According to hybrid DFT (HSE06), O interstitial in amorphous In-Zn-O (In:Zn = 5:1) (at a site where it rests at charge 0 as a peroxide ion, with O bonded to In at 2.26 Å, In at 2.33 Å, and O bonded to Zn at 2.06 Å, In at 2.29 Å, In at 2.36 Å, Fermi level at the conduction band minimum, against ½O2) (remark: a learned potential made the glass; not checked against measurements, and a related check on crystals missed; one site in one model; includes a lasting rearrangement of the glass) has a formation energy (charge -2) of -0.62 eV.
According to optB88-vdW//rev-vdW-DF2, P atom adsorbed on the Si-terminated Mo5Si3(110) surface (remark: the same calculation in rev-vdW-DF2 missed its lab check) has a formation energy (against PH3(g) and H2(g)) of -1.30 eV.
At the HISS level, interstitial O near the interface of amorphous HfO2 on amorphous InGaZn4O7 (0.5 Å into the amorphous InGaZn4O7 from interface 1, bonded to 2 O at charge +2, bonded to 2 Hf + 1 Zn at charge -2, Fermi level at the VBM of amorphous InGaZn4O7, against O2 molecules) (remark: one site in one model; its depth differs with its charge; not checked against measurements) shows a formation energy (charge +2) of -2.50 eV and a formation energy (charge +1) of -0.44 eV.
At the RPBE//rev-vdW-DF2 level, cyclo-C(CHO)CHCHCHCH adsorbed on Rh(100) (remark: the same calculation in rev-vdW-DF2 missed its lab check) shows a formation energy (against H2O(g), CH4(g) and H2(g)) of 7.26 eV.